amorphous SiO2 with a surface OH concentration of 4.1 per nm², reaction O-H* + SiMe3Cl → O-SiMe2Cl* + CH4 (first ligand exchange), 1.45 nm² cell / RPBE//r2SCAN+rVV10 (remark: r2SCAN+rVV10 missed its lab check on barriers; one patch of a glass that a learned potential made) / activation barrier (from the adsorbed state) 2.05 eV / transition-state energy (relative to the separated reactants) 2.17 eV / reverse barrier (from the adsorbed products) 3.18 eV / overall barrier (largest rise from any state to a later one, desorption included) 2.17 eV
clean (100)-oriented TiN surface, reaction [CHO2]* + MoCl5 → Cl* + [CHO2]MoCl4* at a full inhibitor layer of HCOOH (bound by HCOOH → CHO2* + ½ H2; 5.6 per nm²), 1.78 nm² cell / optB88-vdW//r2SCAN+rVV10 (remark: not checked against measurements; from a constrained structure, not a true saddle; the adsorbed precursor is ionized, so this holds only at about one per cell) / activation barrier (from the adsorbed state) 1.10 eV
OH-terminated amorphous HfO2 (6.7 OH nm⁻²), reaction O-[C5H13O2Si]* + Hf(OtBu)4 → O-Hf(OtBu)3* + [C5H13O2Si]OtBu* (Hf(OtBu)4 = tetrakis(tert-butoxo)hafnium) at a full inhibitor layer of trimethoxy(propyl)silane (bound by Si(nPr)(OMe)3 + H* → SiC5H13O2* + CH4O; 2.5 per nm²), less one molecule per cell,, 1.19 nm² cell / ωB97M-V//r2SCAN+rVV10 (remark: not checked against measurements; an unconfirmed saddle; crowded by its periodic images; one patch of a glass that a learned potential made) / activation barrier (from the adsorbed state) 1.40 eV
Si(111), with one H on each top Si atom, etch step (*Si)3Si• + NF3(g) → (*Si)3SiF + NF2(g) (the dangling bond taking F from NF3), 1.15 nm² cell / rev-vdW-DF2//r2SCAN+rVV10 (remark: r2SCAN+rVV10 missed its lab check on barriers; semilocal DFT tends to lower or remove radicals' barriers) / activation barrier (from the adsorbed state) 0.04 eV / transition-state energy (relative to the separated reactants) -0.11 eV / reverse barrier (from the adsorbed products) 3.04 eV / overall barrier (largest rise from any state to a later one, desorption included) 0.12 eV
H-terminated Ge(111) (one H per surface Ge atom), etch step (*Ge)3GeH + HCl(g) → (*Ge)2GeHCl + *GeH (HCl breaking the Ge-Ge back bond), 1.25 nm² cell / HSE06-D3(BJ)//r2SCAN+rVV10 (remark: r2SCAN+rVV10 missed its lab check on barriers) / activation barrier (from the adsorbed state) 1.90 eV / transition-state energy (relative to the separated reactants) 1.72 eV / reverse barrier 1.35 eV / overall barrier (largest rise from any state to a later one) 1.90 eV
otherwise H-covered Si(001) with a (2×1) reconstruction, reaction H2O(g) → OH* + H* (dissociative adsorption; OH goes to the Si atom and H to the Ge atom) at the two atoms of one dimer (bare Si and bare Ge), 2.36 nm² cell / r2SCAN+rVV10 (remark: this method missed its lab check on barriers) / activation barrier (from the adsorbed state) 0.33 eV / transition-state energy (relative to the separated reactants) -0.47 eV / reverse barrier 1.97 eV
β-Si3N4(0001) bearing 6.0 NH2 groups and 6.0 NH groups per nm², reaction N-H* + AlMe2(OiPr) → N-AlMe(OiPr)* + CH4 (first ligand exchange), 1.50 nm² cell / rev-vdW-DF2//r2SCAN+rVV10 (remark: r2SCAN+rVV10 missed its lab check on barriers) / activation barrier (from the adsorbed state) 1.30 eV / transition-state energy (relative to the separated reactants) -0.28 eV / reverse barrier (from the adsorbed products) 1.25 eV
pristine Ru(0001), reaction SiMe3Cl → SiC2H6* + CH3* + Cl* (SiMe3Cl = chlorotrimethylsilane), 1.01 nm² cell / RPBE//r2SCAN+rVV10 (remark: r2SCAN+rVV10 missed its lab check on barriers) / activation barrier (from the adsorbed state) 0.95 eV / transition-state energy (relative to the separated reactants) 1.29 eV